First-principles data

Q: What does PBEsol give for Cr3Pd in Pm-3n (on the lattice of V3Pd) (remark: doubtful)?
A: The density of electronic states g(E) within roughly 0.2 eV on either side of the Fermi level is 1.659 states/eV per atom.

Task: estimate the rev-vdW-DF2 result for VCrB2 in Amm2.
Answer: density of electronic states g(E) within roughly 0.2 eV on either side of the Fermi level 0.561 states/eV per atom and Fermi velocity averaged over the Fermi surface 3.459 10⁵ m/s

Q: What does r2SCAN give for Pt5AlGe in P4/mmm (on the lattice of Pt5InGe)?
A: The density of electronic states g(E) within roughly 0.2 eV on either side of the Fermi level is 0.457 states/eV per atom, the modulus of rigidity (Hill average) is 65.08 GPa, the E_Hill is 172.9 GPa, the C11 is 232.8 GPa, the C12 is 155.4 GPa and the C13 is 125.1 GPa.

Q: What does rev-vdW-DF2+U give for Gd3Si2 in P4/mbm, No. 127?
A: The density of electronic states g(E) within roughly 0.2 eV on either side of the Fermi level is 0.811 states/eV per atom, the spin polarization near the Fermi level is 16.98 % and the max. atomic spin moment ms is 7.069 Bohr magnetons.